Simulation summary

wurtzite AlN (P63mc), Ge on Al's site next to a vacancy of N, charge +1, spin 1/2, about Cs symmetry, nucleus: N with 4 Al at 1.86 to 1.90 Å, 4.77 Å from the atom with the most spin, mean of 2 alike
functional: r2SCAN on HSE06 geometries
remark: in a test radical the isotropic part was over 25% off the all-electron value
isotropic ¹⁴N hfcc: 15.1 MHz
nitrogen-14 anisotropic hyperfine parameter (A∥ − a)/2: 2.20 MHz